| formula | functional | remark | result |
|---|---|---|---|
| the gas-phase reaction [ZnMe(NEtMe)]2 → 2 ZnMe(NEtMe) | ωB97M-V//PBE0-D3(BJ) | not checked against measurements | heat of dissociation at 298 K 129.4 kJ mol⁻¹; reaction Gibbs energy, Δ_rG, at T = 298 K and p = 1 bar 71 kJ mol⁻¹; reaction Gibbs energy, Δ_rG, at T = 500 K and p = 1 bar 29 kJ mol⁻¹; reaction Gibbs energy, Δ_rG, at T = 700 K and p = 1 bar -12 kJ mol⁻¹ |
| gas-phase reaction [InH]2 → 2 InH | ωB97M-V//PBE0-D3(BJ) | not checked against measurements | heat of dissociation at 298 K 108.0 kJ mol⁻¹; reaction Gibbs energy, Δ_rG, at T = 298 K and p = 1 bar 71 kJ mol⁻¹; reaction Gibbs energy, Δ_rG, at T = 500 K and p = 1 bar 46 kJ mol⁻¹; reaction Gibbs energy, Δ_rG, at T = 700 K and p = 1 bar 22 kJ mol⁻¹ |
| gas-phase reaction [Sb(OH)3]2 → 2 Sb(OH)3 | CCSD(T)//PBE0-D3(BJ) | not checked against measurements | heat of dissociation at 298 K 68.8 kJ mol⁻¹ |
| gas-phase reaction Ru2Cl4(CO)6 → 2 RuCl2(CO)3 | ωB97M-V//PBE0-D3(BJ) in PySCF | not checked against measurements | 298 K dissociation enthalpy 223.5 kJ mol⁻¹ |